| formula | system | functional | remark | O 1s BE (vs. E_vac of the adsorbate-free surface, one-point calibration to experiment) [eV] | oxygen 1s core-electron binding energy shift (ΔCEBE) from the same level in the substrate [eV] |
|---|---|---|---|---|---|
| bare m-HfO2(001) surface | surface O atom (bonded to 3 Hf; 2.7 Å below the adsorbate-free surface's top heavy atom) beside intact adsorbed Cl2, coverage 0.95 per nm² | PBEsol ΔSCF on r²SCAN+rVV10 geometries | its lab check passed, but had no case like this; the surface is metastable, as it has a lower form; partly dissociated, with a bond stretched by over 18%; at best metastable, as a reacted form is lower; a bond of the surface opens | 535.82 | -0.36 |
| α-cristobalite SiO2(101) with 2.4 OSiMe3 and 2.4 OH per nm² | O atom (in a molecule with no bond to the surface; bonded to C and Hf; one of 4 alike) of intact adsorbed Hf(OMe)4, coverage 0.61 per nm² | HSE06 ΔSCF on r²SCAN+rVV10 geometries | its lab check passed, but had no case like this; one of several forms of this termination | 536.43 | -0.80 |